First-principles data

Ti2TaNbO8 in P1 / r²SCAN+U / cell volume per atom 11.3 Å3/atom
V2B2N2(BF4)F3 in P-6c2 / r²SCAN+U+rVV10 / cell volume per atom 12.8 Å3/atom